a learned potential, quasi-harmonic to first order, on a structure that the potential relaxed and DFT didn't gives tetragonal MgTcP (space group P4/nmm, No. 129) a thermal expansion along c at 300 K by a learned potential of 13.9 10⁻⁶/K.
DFT (r2SCAN) gives Nb5Te4 (space group I4/m) a share of sunlight that a flat surface absorbs of 47 %, a plasmonic quality −ε1/ε2 at 633 nm of 0.00, a reflectance at 633 nm of 49 %, a transmittance of daylight through a film 10 nm thick of 27 %, a contrast of the reflectance between polarisations at 633 nm of 7 points and a ratio of the second-greatest to the greatest of the three principal plasma energies of 0.79.
DFT (r2SCAN) gives LaGe2O5F (space group Cm) a density of 5.63 g/cm³, an energy above competing phases of 48 meV/atom and a cohesive energy of 5.55 eV/atom.
DFT (r2SCAN) gives calcite-type aluminium orthoborate a calculated Kane energy of the transition across the least direct gap of 0.20 eV.